Calculated properties

Al(CH3)2Cl* on acac-precovered Al3Sc(111) (mixed Al–Sc termination, 2.5 acac ligands/nm²), 2.03 nm² cell, acac: acetylacetonate by r2SCAN+rVV10//rev-vdW-DF2 (remark: the same calculation in rev-vdW-DF2 missed its lab check on clean surfaces; an adsorbed state may be short-lived; the clean surface's cell may differ in width; it binds differently on the clean surface) -> weakening of adsorption relative to the clean surface (positive if weaker) 0.25 eV
amorphous indium gallium zinc oxide with an atomic ratio of In:Ga:Zn = 3:1:1, O atom (neighbours Zn at 1.94 Å (which has 4 O), In at 2.13 Å (4 O), In at 2.13 Å (5 O); 3.48 Å from the defect) at an O vacancy holding one H (charge 0; as H on metal; the missing O was bonded to 2 In and 1 Zn; nearest metals In at 1.9 Å, Zn at 2.0 Å, In at 2.5 Å, Ga at 3.3 Å and In at 3.5 Å) by LAK on r2SCAN geometries (remark: not checked against measurements; a learned potential made the glass; it may ionize in a larger cell; this form is never the stable one in HSE06) -> ¹⁷O isotropic hyperfine coupling constant -26.0 MHz, smallest-magnitude principal value of the ¹⁷O hyperfine tensor -19.3 MHz, ¹⁷O hyperfine tensor eigenvalue of second-largest magnitude -19.5 MHz, ¹⁷O hyperfine principal value (largest in magnitude) -39.4 MHz
gas-phase silylation Cu(acac)2 + SiHCl3 → Cu(SiCl3)(acac) + Hacac, Hacac: acetylacetone (enol), acac: acetylacetonate by ωB97X-D3(BJ) -> entropy of activation at 298 K and 1 bar (doublet pathway, from separated reactants) -159.4 J/(mol K), zero-point energy correction to the activation enthalpy from separated reactants (doublet pathway) -6.9 kJ mol⁻¹
β-Ga2O3 (space group C2/m), Mg on Ga's site next to Mg on Ga's site, charge +1, spin 3/2, on the Ga site with 6 O at a mean 2.00 Å and the Ga site with 6 O at a mean 2.00 Å, about C1 symmetry, nucleus: Mg with 6 O at 2.01 to 2.15 Å, part of the defect, 3.58 Å from the atom with the most spin by PBEsol on HSE06 geometries (remark: the isotropic part lacks core polarization) -> ²⁵Mg isotropic hyperfine coupling constant 0.63 MHz, b(²⁵Mg) = (A∥ − a)/2 -0.04 MHz
In on Ni's site in amorphous Ni60Nb40, mean over sites by PBEsol on r2SCAN geometries (remark: not checked against measurements; a learned potential made the glass; only 1 site gave a value; sites were chosen for an easy hop of the host's atom) -> E_bind to an adjacent Ni vacancy (> 0 for attraction) 0.22 eV, vacancy-mediated migration barrier into an adjacent Ni vacancy 0.11 eV
amorphous indium zinc oxide with an atomic In:Zn ratio of 2:1, O atom (bonded to 3 In and 1 Zn at 1.93 to 2.20 Å), defect-free, melt-quenched sample 3 by r2SCAN with semicore states (remark: such values missed their lab check; a learned potential made the glass) -> ¹⁷O quadrupolar coupling constant C_Q -2.83 MHz
wet-etch step in which aqueous NH2O⁻ breaks the Si-Ge bond of the SiGe cluster model SiH(GeH3)(OH)-GeH3, microsolvated by 3 extra waters, 1 mol/L etchant, associative route, not the most favorable path found by LC-ωPBE-D3(BJ)/SMD//B3LYP-D4 (remark: this method missed its lab check; ωB97M-V's barriers for Ge and SiGe are far above those from measured etch rates) -> Gibbs free energy barrier at 25 °C (largest rise from the reactants or any preceding minimum) 53.1 kJ mol⁻¹
gas-phase dissociative ionization e⁻ + AsH(NEt2)2 → AsH(NEt2) + NEt2⁺ (rearranged) + 2 e⁻ by PBE0-D3(BJ)//ωB97X-D3(BJ) (remark: not checked against measurements) -> thermochemical threshold at 0 K 7.26 eV
Zr at the fcc Cu Σ7(111) twist grain boundary, 1.16 nm² per solute atom by DFT (r2SCAN) (remark: only its sign was checked against measurements) -> Rice-Wang change in cleavage work per impurity atom (negative when embrittling), impurity at its minimum-energy site on either cleaved surface 0.21 eV, change in work of separation per area, solute in the most favourable surface site on either side of the fracture 0.03 J/m^2
WSi2 (space group I4/mmm), Bi migration by the vacancy mechanism, on Si's site, paired with a vacancy of Si by DFT (r2SCAN) -> Bader charge of Bi in the lowest-energy configuration -0.05 e, m_Bi, lowest-energy state 0 Bohr magnetons, relaxation volume in the lowest-energy state 10.2 Å3, shortest Bi-W distance in the lowest-energy state 2.68 Å, shortest Bi-Si distance in the lowest-energy state 2.83 Å
the third transition state in the aqueous cleavage of the Si-N bond of Si(OH)3-NHSi(CH3)3 (a cluster model of SiCN) by water (helped by H3PO4), 3 further explicit waters, etchant at 1 mol/L, associative path; at this point: Si-N breaks by ωB97M-V/SMD//B3LYP-D4 -> bond order (Wiberg) of the Si–N linkage to the departing fragment 0.15, IAO net charge q(Si) of the central atom 1.91 e, charge of the departing N atom in the intrinsic atomic orbital basis -0.98 e
diffusion of the pair of substitutional Si and a vacancy on Cu sites along the (211) twin boundary in θ-CuAl2 by DFT (PBEsol) (remark: not checked against measurements) -> energy change on moving the defect from bulk CuAl2 to the boundary (negative if energetically favourable) -0.51 eV
reaction Ni(iPr-amd)2* → Ni(iPr-amd)* + iPr-amd* on Ni/Si-terminated NiSi(111) precovered with 3.9 Cl per nm², 1.54 nm² cell, iPr-amd: N,N'-diisopropylacetamidinate by harmonic transition-state theory on rev-vdW-DF2 (remark: this method missed its lab check on clean surfaces' barriers; the surface itself rearranges; the layer rearranges into a higher form than its reference, and a lower one may exist; an adsorbed state may be short-lived; the saddle has no imaginary mode on a rigid slab; the search may have missed a lower arrangement of the layer; may be too fast, as any rise to the separated fragments isn't counted) -> log10 k_fwd (s⁻¹) at 200 °C 6.7, log10 k_fwd (s⁻¹) at 300 °C 7.4, log10 k_fwd (s⁻¹) at 400 °C 7.9
α-cristobalite SiO2(101) with 4.9 single Si-OH groups per nm², reaction O-Sb(OEt)2* → O-Sb(OH)(OEt)* + CH2=CH2 (alkene elimination; following O-H* + Sb(OEt)3 → O-Sb(OEt)2* + EtOH; the grafted Sb is bonded to one O of the surface), A = 1.63 nm² per surface cell by transition-state theory on r2SCAN+rVV10 (remark: not checked against measurements) -> base-10 logarithm of the barrier-crossing rate constant in s⁻¹ at 100 °C -14.1, base-10 logarithm of the barrier-crossing rate constant in s⁻¹ at 200 °C -8.4, base-10 logarithm of the barrier-crossing rate constant in s⁻¹ at 300 °C -4.6, base-10 logarithm of the barrier-crossing rate constant in s⁻¹ at 400 °C -2.0
reconstructed C54 TiSi2(001) slab with 11.5 I per nm² adsorbed, surface area of 1.57 nm² per cell by RPBE//r2SCAN+rVV10 (remark: a rebuilt layer, which a real surface needn't reach) -> work function 5.04 eV, ΔΦ relative to the unmodified surface 0.74 eV
hydroxylated (-111) surface of monoclinic HfO2 with 2.3 terminal and 2.3 bridging OH groups per nm², O atom (in COS; bonded to C, and to Hf of the surface; accepting an H bond from O) of reacted COS (turned into CHO2S (with OH from the slab, on Hf)), adsorbate coverage of 0.76 per nm² by PBEsol ΔSCF on r2SCAN+rVV10 geometries (remark: its lab check passed, but had no case like this; other products may be lower) -> O 1s binding energy (referenced to the vacuum level of the adsorbate-free surface, calibrated to one measured line) 537.52 eV, O 1s binding energy shift relative to the substrate peak 2.17 eV
gas-phase dissociation Te(OH)(OtBu)⁺ → Te(OtBu)⁺ + OH by ωB97M-V//ωB97X-D3(BJ) (remark: not checked against measurements) -> energy change on dissociation at 0 K 2.97 eV
amorphous indium gallium oxide with an atomic In:Ga ratio of 1:1, In atom (bonded to 5 O; 3.71 Å from the defect) at an O vacancy holding one H (charge +1; as H on metal; the missing O was bonded to 3 Ga; nearest metals Ga at 1.7 Å, Ga at 2.0 Å, Ga at 2.3 Å, Ga at 3.3 Å and In at 3.5 Å) by HSE06 on r2SCAN geometries (remark: such values missed their lab check, which had only other elements; a learned potential made the glass) -> ¹¹⁵In quadrupolar coupling constant C_Q -237 MHz
clean (10-10) surface of wurtzite ZnO, N atom (in C4H10N; bonded to 2 C, and to 2 Zn of the surface) of the adsorbed product of the step SiH2(NEt2)2 → SiH2(NEt2)* + NEt2*, adsorbate coverage of 0.75 per nm² by r2SCAN+rVV10 (remark: the product may have lower forms) -> bond length d(N-C) 1.48 Å, distance from N to the nearest surface Zn atom 2.08 Å, d_max(N–Zn_surf) 2.09 Å, vertical distance above the highest heavy atom of the adsorbate-free surface 1.7 Å
dissociation of MoOCl4* into MoCl4* and O* on the Si-terminated Mo3Si(110) surface precovered with 8.9 Si atoms/nm², in-plane cell area 1.35 nm² by harmonic transition-state theory on r2SCAN+rVV10//rev-vdW-DF2 (remark: the same calculation in rev-vdW-DF2 missed its lab check on clean surfaces' barriers; an adsorbed state may be short-lived; it may split as it lands; the surface itself rearranges; only an estimate, as no saddle converged; may be too fast, as any rise to the separated fragments isn't counted) -> log10 k_fwd (s⁻¹) at 200 °C -3.0, log10 k_fwd (s⁻¹) at 300 °C -0.2, log10 k_fwd (s⁻¹) at 400 °C 1.8
amorphous gallium zinc oxide with an atomic Ga:Zn ratio of 2:1, O atom (bonded to 2 Ga and 1 Zn; 2.57 Å from the defect) at an O vacancy holding two H (charge 0; as two H on metals; the missing O was bonded to 2 Ga and 1 Zn; nearest metals Ga at 1.7 Å, Zn at 1.8 Å, Ga at 2.1 Å, Ga at 3.0 Å and Ga at 3.3 Å) by HSE06 on r2SCAN geometries (remark: such values missed their lab check; a learned potential made the glass) -> ¹⁷O quadrupolar coupling constant C_Q 5.63 MHz
Al(N(CH3)2)2(EtCp)* → Al(N(CH3)2)2* + (EtCp)* over RuAl(110), Al/Ru termination by RPBE//rev-vdW-DF2 (remark: an adsorbate's ring lies on the surface, and has nearly left its metal) -> ETS − EIS, with the adsorbed reactant as initial state 0.71 eV
the aqueous cleavage of the Ge-Ge bond of Ge(OH)F2-GeH3 (a cluster model of germanium) by water, 3 further explicit waters, in pure water, associative path by ωB97M-V/SMD//B3LYP-D4 (remark: this method missed its lab check; the change with temperature is unreliable; ωB97M-V's barriers for Ge and SiGe are far above those from measured etch rates) -> Gibbs free energy barrier at 80 °C (largest rise from the reactants or any preceding minimum) 189.6 kJ mol⁻¹, log10 of the Eyring rate constant per bond (s⁻¹) in pure water at 80 °C -15.2, Gibbs free energy barrier at 160 °C (largest rise from the reactants or any preceding minimum) 203.8 kJ mol⁻¹, log10 of the Eyring rate constant per bond (s⁻¹) in pure water at 160 °C -11.6
first transition state for V–O bond cleavage in VO(OH)2-OVO(OH)2 (V2O5 cluster model) by HCl in water, 3 further explicit waters, etchant at 1 mol/L, its parts already together, a path on which the metal first binds the new group; at this point: V-Cl forms by ωB97M-V/SMD//B3LYP-D4 -> bond order (Wiberg) of the V–O linkage to the departing fragment 0.78, IAO net charge q(V) of the central atom 1.47 e, charge of the departing O atom in the intrinsic atomic orbital basis -0.73 e, Wiberg bond order of the V–Cl bond being formed 0.22
an extra Mo atom in amorphous GeSe, charge +1, Fermi level at mid-gap, mean over cells' lowest sites by HSE06 on r2SCAN geometries (remark: not checked against measurements; a learned potential made the glass; an electronic state is unsure) -> formation energy with μ_Mo set to the energy of an isolated Mo atom -4.84 eV
gas-phase dissociative ionization e⁻ + BCl2(dmae) → BCl2 + dmae⁺ (rearranged) + 2 e⁻, dmae: 2-dimethylaminoethoxo by CCSD(T)//ωB97X-D3(BJ) (remark: not checked against measurements) -> thermochemical threshold at 0 K 11.11 eV
C2H4* → 2 CH2* on Al-terminated NiAl(100) by r2SCAN+rVV10//rev-vdW-DF2 (remark: the same calculation in rev-vdW-DF2 missed its lab check) -> ETS − EIS, with the adsorbed reactant as initial state 1.65 eV, apparent activation barrier, referenced to the gas-phase reactant -0.27 eV
Ir(111), with a quarter layer of O in fcc hollows (2×2), Al atom (bonded to C and 2 Cl, and to O of the surface) of intact adsorbed AlMeCl2, coverage 0.98 per nm² by r2SCAN+rVV10 (remark: at best metastable, as a reacted form is lower) -> bond length d(Al-C) 1.93 Å, shortest Al–Cl bond 2.13 Å, longest Al–Cl bond 2.30 Å, interatomic distance of the Al-O bond (adsorbate to substrate) 1.82 Å, vertical distance above the highest heavy atom of the adsorbate-free surface 1.8 Å
hexagonal La2O3 (space group P-3m1), N on O's site next to N on O's site, charge +4, at a 4-fold site of O, Ci but nearly C2h symmetry by DFT (r2SCAN) -> bond length r(N–N) in the defect center 1.114 Å, total spin magnetic moment 0 Bohr magnetons
gaseous C2F5CH=CH2, name: 3,3,4,4,4-pentafluoro-1-butene by G0W0@ωB97X-D3(BJ)//ωB97X-D3(BJ) (remark: not checked against measurements) -> ionization energy of occupied level 18, counted from the highest, degenerate levels grouped 26.6 eV, ionization energy of occupied level 19, counted from the highest, degenerate levels grouped 38.5 eV, ionization energy of occupied level 20, counted from the highest, degenerate levels grouped 39.8 eV
Si(110) with all other surface sites terminated by H, reaction GeCl3* + H* → GeCl2* + HCl(g) (elimination from an adsorbed fragment; the group's Cl leaves with the other site's H, and its Ge atom bonds to that site) at two bonded surface atoms (Ge-GeCl3 and Ge-H), in-plane supercell area of 1.25 nm² by HSE06-D3(BJ)//r2SCAN+rVV10 with a CCSD(T) cluster correction (remark: not checked against measurements) -> energy of the separated products relative to the initial state 2.11 eV, ΔEr to the adsorbed state, before desorption 1.88 eV, ΔE_des (gaseous product) 0.23 eV
GaN, F-Be pair (F(i)–Be(Ga)), charge -1, spin 1/2, about Cs symmetry, nucleus: F with 1 Be at 1.54 Å, part of the defect, 2.05 Å from the atom with the most spin by PBEsol on HSE06 geometries (remark: in a test radical the isotropic part was over 25% off the all-electron value) -> isotropic part of the fluorine-19 hyperfine coupling 424 MHz, axial component b of the fluorine-19 hyperfine interaction (A∥ = a_iso + 2b) 238 MHz